Simulation summary

When tetragonal NaSr₂CeF₈ (I4̄m2) is calculated with r2SCAN+U, the net magnetic moment μ is 0.08 μB per atom.

When orthorhombic MgOs₃B₄ (Cmcm) is calculated with r²SCAN, the electronic density of states at the Fermi level N(EF) is 0.29 per eV per atom.

We ran r2SCAN+U on monoclinic K₃CdPu₂O₉ (Cm) and found that its ΔE_hull is 59 meV per atom and its calculated density is 6.30 g/cm3.

We ran r2SCAN+rVV10 on orthorhombic AgSn₃Se₄ (Cmmm) and found that its plasma energy is 3.64 eV, its root mean square (RMS) electron velocity on the Fermi surface is 5.60 ×10⁵ m/s, its ρλ is 22.0 ×10⁻¹⁶ Ω m², its plasma frequency along the direction where it is lowest is 3.49 eV, its maximum plasma energy ħω_p is 3.89 eV and its resistivity × MFP along the best axis is 18.8 ×10⁻¹⁶ Ω m².

When tetragonal ZrAsSe (P4/nmm) is calculated with r²SCAN, the ΔEf is -1.19 eV atom⁻¹.

We ran r²SCAN on trigonal Pd₄PtCu₇ (P3̄m1) and found that its Pd 4d partial density of states at the Fermi level per eV per Pd atom is 0.63, its Pt 5d partial density of states at the Fermi level per eV per Pt atom is 0.47 and its Cu 3d partial density of states at the Fermi level per eV per Cu atom is 0.10.

When hexagonal La₅Si₃P (P6₃/mcm) is calculated with r²SCAN, the silicon electric field gradient (Vzz) is 2.88 ×10²¹ V/m², the asymmetry parameter η of the Si EFG tensor is 0.22, the phosphorus electric field gradient (Vzz) is -0.98 ×10²¹ V/m² and the asymmetry parameter η of the P EFG tensor is 0.00.

When tetragonal BaRuAgP (P4/nmm) is calculated with r²SCAN, the Ru quadrupolar coupling constant CQ (absolute value) is 66.5 MHz, the highest Ru NQR frequency is 20.0 MHz, the silver electric field gradient (Vzz) is 13.2 ×10²¹ V/m², the asymmetry parameter η of the Ag EFG tensor is 0.00, the phosphorus electric field gradient (Vzz) is -1.61 ×10²¹ V/m² and the asymmetry parameter η of the P EFG tensor is 0.00.

We ran r²SCAN on Cu8Au2Ge (C2/m) and found that its mean net atomic charge of Cu from Bader analysis is 0.15 e, its mean net atomic charge of Au from Bader analysis is -0.58 e and its mean net atomic charge of Ge from Bader analysis is -0.03 e.

We ran r2SCAN + SOC on tetragonal Co₄PdGa₅ (P4/mmm) and found that its m_orb(Pd) for M ∥ c is 0.001 μB and its orbital moment of Pd for a-axis magnetisation is 0.004 μB.

We ran r²SCAN on tetragonal Ag₂ZnF₈ (P4/mcc) and found that its energy separation ΔE to the next valence band is 0.00 eV.

When monoclinic ZrSn₂F₈ (C2/m) is calculated with r2SCAN+rVV10, the dNN(Zr–F) is 2.01 angstrom and the dNN(Sn–F) is 2.15 angstrom.

We ran r²SCAN on tetragonal Ti₅NbSn₂ (I4/mmm) and found that its mean net atomic charge of Ti from Bader analysis is 0.72 e, its mean net atomic charge of Nb from Bader analysis is -0.44 e and its mean net atomic charge of Sn from Bader analysis is -1.57 e.

We ran r²SCAN on Rb3Cr2US6 (C2/m) and found that its local magnetic moment on Cr is 3.12 μB and its local magnetic moment on U is 2.19 μB.

When tetragonal MgCo₂Al₃ (P4/mmm) is calculated with r²SCAN, the μ0M is 0.20 T and the spin polarization at EF is 35 %.

We ran r²SCAN on tetragonal Hf₂Rh₂In (P4/mbm) and found that its C_abs/V of a small sphere in water (400–700 nm) is 14 μm²/μm³ and its C_abs/V of a small sphere in water (700–1350 nm) is 5.4 μm²/μm³.